According to r2SCAN+rVV10, near-interface V_O, amorphous SiO2 on 1L MoS2 (2.5 Å into the amorphous SiO2 from interface 1, total charge 0, reaction: Si-Si + H2O → Si-OH + H-Si) (remark: one path at one site in one model; the reactants have a lower arrangement; not checked against measurements) has a forward activation energy of 1.03 eV and a ΔE = E_final − E_initial of -2.32 eV. At the HISS level, an oxygen vacancy near the a-Al2O3/β-Ga2O3(-201) interface (1.4 Å into the amorphous Al2O3 from interface 1, total charge +1, reaction: H in the O vacancy → the vacancy + H on a nearby anion) (remark: one path at one site in one model; not checked against measurements) shows a forward activation energy of 3.04 eV. At the HSE06 level, an undercoordinated C atom substituting for Si in the topmost layer and bonded only to three C near the boundary between SiO2 and the polar faces of 4H-SiC (model 4) (0.9 Å into the 4H-SiC from interface 1, the Si face, (0001), of 4H-SiC against SiO2, total charge 0, reaction: C-H → bare C + H on a nearby anion) (remark: one path at one site in one model; this method missed its lab check) shows a forward activation energy of 4.07 eV. According to r2SCAN, a regular O site near the interface of a-Al2O3 deposited on bixbyite In2O3(001) (5.1 Å into the amorphous Al2O3 from interface 2, total charge +1, reaction: O-H → H on another O, sought towards the channel's middle) (remark: one path at one site in one model; the reactants have a lower arrangement; not checked against measurements) has a forward activation energy of 0.50 eV and a ΔE = E_final − E_initial of 0.13 eV.